Simulation summary

With r²SCAN+rVV10 with HSE06 band edges, we obtain for Nb(110) on ThO2(111) (fluorite structure) an electron barrier of 1.64 eV.
With r²SCAN+rVV10, we obtain for Rb2CaH4 (001) (I4/mmm) grown on KCl (100) (Fm-3m) a work of separation of 0.390 J/m², a shortest distance across of 2.90 Å and an interface dipole of -0.680 eV.
Calculations on the Pm (0001) (P63/mmc)/Pr2O2Te (101) (I4/mmm) interface with r²SCAN+rVV10 with HSE06 band edges (remark: this method failed a lab check: a barrier's change between two metals on one substrate; 4f levels left out) yield an electron barrier of 0.372 eV and a hole barrier of 1.87 eV.
With r²SCAN+rVV10 with HSE06 band edges, we obtain for the ZnSnSb2 (110) (I-42d)/YF3 (010) (Pnma) interface a valence offset (film less substrate) of 6.18 eV and a conduction offset (film less substrate) of -3.77 eV.